Computed values

Within HSE06 on r²SCAN+rVV10 geometries, dysprosium-doped zinc blende GaN, 4.17 at.% on the cation sublattice (unstressed, disorder represented by a single Ga46Dy2N48 quasirandom cell) (remark: not checked against measurements) is found to have an energy referenced to the wurtzite polymorph of 25.0 meV per formula unit.
Li+P co-substituted rocksalt AlN (cation-site fractions: 8.33% Li, 8.33% P) (unstressed, disorder represented by a single Al40Li4P4N48 quasirandom cell) was studied in PBEsol (remark: the same calculation in r2SCAN+rVV10 missed its lab check), where its energy referenced to the wurtzite polymorph equals 127.6 meV per formula unit.
Be+Zr co-substituted rocksalt AlN (cation-site fractions: 12.5% Be, 12.5% Zr) (unstressed, disorder represented by a single Al36Be6Zr6N48 quasirandom cell) was studied in r²SCAN+rVV10 (remark: this method missed its lab check), where its energy referenced to the wurtzite polymorph equals 247.3 meV per formula unit.
chromium-doped zinc blende GaN, 4.17 at.% on the cation sublattice (unstressed, disorder represented by a single Ga46Cr2N48 quasirandom cell) was studied in r2SCAN (remark: not checked against measurements), where its energy referenced to the wurtzite polymorph equals 14.8 meV per formula unit.
calcium-doped zinc blende ZnO, 41.7 at.% on the cation sublattice (unstressed, disorder represented by a single Zn28Ca20O48 quasirandom cell) was studied in LDA (remark: not checked against measurements), where its energy referenced to the wurtzite polymorph equals 43.7 meV per formula unit.
Al0.67Sc0.33N:Zn,O (rock salt, Zn cation fraction 8.33%, O anion fraction 8.33%) (unstressed, disorder represented by a single Al28Sc16Zn4N44O4 quasirandom cell) was studied in LDA (remark: the same calculation in r2SCAN+rVV10 missed its lab check), where its energy referenced to the wurtzite polymorph equals 36.9 meV per formula unit.
Within HSE06 on r²SCAN+rVV10 geometries, Li+Ti co-substituted rocksalt GaN (cation-site fractions: 12.5% Li, 25% Ti) (unstressed, disorder represented by a single Ga30Ti12Li6N48 quasirandom cell) (remark: the same calculation in r2SCAN+rVV10 missed its lab check) is found to have an energy referenced to the wurtzite polymorph of 415.2 meV per formula unit.
layered hexagonal (held flat) AlN with Sr on 4.17% of the cation sites and Hf on 4.17% of the cation sites (stress-free, one quasi-random Al44Sr2Hf2N48 cell) was studied in PBEsol (remark: not checked against measurements), where its energy referenced to the wurtzite polymorph equals 196.4 meV per formula unit.
zinc blende Zn0.67Mg0.33O doped with In on 8.33% of cation sites, charge-compensated by cation vacancies on 4.17% of cation sites (unstressed, disorder represented by a single Zn26Mg16In4O48 quasirandom cell) was studied in HSE06 on r²SCAN+rVV10 geometries (remark: not checked against measurements), where its energy referenced to the wurtzite polymorph equals 47.2 meV per formula unit.
Zn-Hf codoped zincblende Al0.67Sc0.33N with 8.33% and 8.33% of the cations replaced, respectively (unstressed, disorder represented by a single Al24Sc16Hf4Zn4N48 quasirandom cell) was studied in PBEsol (remark: not checked against measurements), where its energy referenced to the wurtzite polymorph equals 115.2 meV per formula unit.
lithium and scandium co-doped ZnO, hexagonal BN-like polymorph with planarity enforced, 16.7% and 16.7% of cation sites respectively (unstressed, disorder represented by a single Zn32Li8Sc8O48 quasirandom cell) was studied in HSE06 on r²SCAN+rVV10 geometries (remark: not checked against measurements), where its energy referenced to the wurtzite polymorph equals 32.6 meV per formula unit.
Within PBEsol, lithium and titanium co-doped AlN, hexagonal BN-like polymorph with planarity enforced, 2.08% and 4.17% of cation sites respectively (unstressed, disorder represented by a single Al45Ti2LiN48 quasirandom cell) (remark: not checked against measurements) is found to have an energy referenced to the wurtzite polymorph of 136.2 meV per formula unit.
layered hexagonal (held flat) Zn0.67Mg0.33O with Sc on 4.17% of the cation sites and compensating vacancies on 2.08% of the cation sites (stress-free, one quasi-random Zn29Mg16Sc2O48 cell) was studied in r²SCAN+rVV10 (remark: not checked against measurements), where its energy referenced to the wurtzite polymorph equals 10.3 meV per formula unit.
Within r2SCAN, Li-Ti codoped zincblende AlN with 8.33% and 16.7% of the cations replaced, respectively (unstressed, disorder represented by a single Al36Ti8Li4N48 quasirandom cell) (remark: not checked against measurements) is found to have an energy referenced to the wurtzite polymorph of 103.5 meV per formula unit.
Within LDA, rock salt GaN with Zn on 12.5% of the cation sites and W on 4.17% of the cation sites (stress-free, one quasi-random Ga40Zn6W2N48 cell) (remark: the same calculation in r2SCAN+rVV10 missed its lab check) is found to have an energy referenced to the wurtzite polymorph of 723.1 meV per formula unit.
Within r²SCAN+rVV10, layered hexagonal (held flat) AlN with Mg on 25% of the cation sites and W on 8.33% of the cation sites (stress-free, one quasi-random Al32Mg12W4N48 cell) (remark: not checked against measurements; a structure has almost no gap, so the k-mesh may be too coarse) is found to have an energy referenced to the wurtzite polymorph of 100.8 meV per formula unit.